Computed values

With MACE-MPA-0 (machine-learned potential), we obtain for substitutional hafnium in fcc Pa (substituted fraction x = 1/27) a ΔE_sub of 0.22 eV.
With r²SCAN, we obtain for ZnCd2Te3 in Cm, monoclinic a calculated largest energy gap near the Fermi level of 1.279 eV and a calculated HOMO-LUMO energy gap ΔEHL of 1.279 eV.
With SCAN, we obtain for a neutral vacant tantalum site in TaAlO4 in Pbcn, orthorhombic (48-atom supercell) a total magnetic moment per cell of 5 μB and a largest atomic spin magnetic moment of 0.997 μB.
With revPBE, we obtain for a substitutional vanadium impurity at the molybdenum site in Mo2K3O7I in P6_3/mmc, hexagonal (substituted fraction x = 1/4) a total magnetic moment per cell of 1 μB and a largest atomic spin magnetic moment of 0.358 μB.
With RPBE, we obtain for Sn2CuAu in P-3m1, trigonal a calculated bandgap energy of 0.00 eV.
With PBEsol, we obtain for a substitutional boron impurity at the silicon site in SiO2 in I4_1/amd, tetragonal (substituted fraction x = 1/10) a total magnetic moment per cell of 1 μB and a largest atomic spin magnetic moment of 0.161 μB.
With PBE, we obtain for WTi in Cmmm, orthorhombic an electronic density of states near the Fermi level (within about 0.4 eV) of 1.294 states/eV per atom.
Calculations on Cl substituting for O (3-fold site) in SrSnO3 in Imma (1 in 24) with LAK (remark: doubtful: it includes the strain energy of another functional's geometry) yield a ΔE_sub of 4.02 eV.